Simulation summary

- β-Si3N4, nearest-neighbor C_N–V_N pair, charge -1, spin 1/2, on the N site with 3 Si at a mean 1.73 Å and the N site with 3 Si at a mean 1.74 Å, about Cs symmetry, nucleus: N with 3 Si at 1.72 to 1.77 Å, 1.77 Å from the atom with the most spin: HSE06 hybrid DFT principal component of A(¹⁴N) with the smallest absolute value 28.8 MHz, principal component of A(¹⁴N) with the second-largest magnitude 29.2 MHz, largest-magnitude principal value of the ¹⁴N hyperfine tensor 40.4 MHz, part of the ¹⁴N hyperfine constant a_iso due to core-electron spin polarization -3.22 MHz
- wurtzite GaN in P63mc, B on Ga's site next to interstitial N, charge 0, spin 1/2, about Cs symmetry, nucleus: N with 1 N at 1.35 Å and 3 Ga at 1.94 to 2.01 Å, 1.35 Å from the atom with the most spin: HSE06 hybrid DFT principal component of A(¹⁴N) with the smallest absolute value -5.40 MHz, principal component of A(¹⁴N) with the second-largest magnitude -6.43 MHz, largest-magnitude principal value of the ¹⁴N hyperfine tensor 31.4 MHz, part of the ¹⁴N hyperfine constant a_iso due to core-electron spin polarization -11.7 MHz
- AlN, nearest-neighbor V_Al–V_N pair, charge +1, spin 1/2, about C1 symmetry, nucleus: N with 4 Al at 1.88 to 1.90 Å, 2.91 Å from the atom with the most spin, the lower in isotropic coupling's size of 2 such: HSE06 hybrid DFT principal component of A(¹⁴N) with the smallest absolute value 1.66 MHz, principal component of A(¹⁴N) with the second-largest magnitude 1.67 MHz, largest-magnitude principal value of the ¹⁴N hyperfine tensor 7.12 MHz, part of the ¹⁴N hyperfine constant a_iso due to core-electron spin polarization -1.64 MHz
- orthorhombic Si2N2O in Cmc2_1, V_Si center, charge -3, spin 1/2, about C1 symmetry, nucleus: N with 2 Si at 1.63 to 1.64 Å, 2.77 Å from the atom with the most spin: HSE06 hybrid DFT principal component of A(¹⁴N) with the smallest absolute value 24.1 MHz, principal component of A(¹⁴N) with the second-largest magnitude 24.5 MHz, largest-magnitude principal value of the ¹⁴N hyperfine tensor 50.9 MHz, part of the ¹⁴N hyperfine constant a_iso due to core-electron spin polarization -8.36 MHz